Compound  Symmetry  Functional  Remark  Result
Li$_{5}$Ba$_{6}$Cu$_{5}$CdGe$_{4}$Si$_{2}$S$_{24}$  #1  r2SCAN  -  decomposition energy (negative if stable) 26 meV atom⁻¹
AuGe$_{7}$V$_{16}$O$_{48}$  #1  r2SCAN+U  -  decomposition energy (negative if stable) 79 meV atom⁻¹
Ru7Nb3O20  Cmm2  r2SCAN  -  decomposition energy (negative if stable) 35 meV atom⁻¹; DOS at E$_{F}$ 0.27 per eV per atom
CoNiBeSi  #129  r2SCAN  -  decomposition energy (negative if stable) 2 meV atom⁻¹; DOS at E$_{F}$ 0.33 per eV per atom
Hf5Pt2Cu3In3Sn2  R3m  r2SCAN+rVV10  -  decomposition energy (negative if stable) 35 meV atom⁻¹; E$_{coh}$ 5.42 eV/atom
Ta3MoS8  Cm  r2SCAN+rVV10  -  decomposition energy (negative if stable) -1 meV atom⁻¹; DOS at E$_{F}$ 0.20 per eV per atom
TiSnO$_{3}$  #87  r2SCAN+U  with spin-orbit coupling  decomposition energy (negative if stable) 61 meV atom⁻¹
Na$_{2}$Mg$_{2}$Zr$_{8}$Cd$_{3}$N$_{4}$  #156  r2SCAN  -  decomposition energy (negative if stable) 38 meV atom⁻¹; DOS at E$_{F}$ 0.35 per eV per atom
Ni$_{3}$In$_{2}$Sb  #187  r2SCAN  -  decomposition energy (negative if stable) 8 meV atom⁻¹; DOS at E$_{F}$ 0.35 per eV per atom
WNiPt  Pmmn  r2SCAN  with spin-orbit coupling  decomposition energy (negative if stable) 52 meV atom⁻¹
Ti$_{9}$C$_{6}$Sb$_{2}$  #12  r2SCAN  -  decomposition energy (negative if stable) -4 meV atom⁻¹; DOS at E$_{F}$ 0.43 per eV per atom
3R-CuScO$_{2}$  -  r2SCAN  -  decomposition energy (negative if stable) 12 meV atom⁻¹